Computed values

1. Ti4GaSi in I422: DFT-r2SCAN c-axis resistivity scaling figure of merit (ρ0λ) 8.016 10⁻¹⁶ Ω m²